{"compound": "PbHgRu4", "space_group": "No. 187", "method": "GGA-PBEsol", "V/N [Å^3/atom]": 16.2}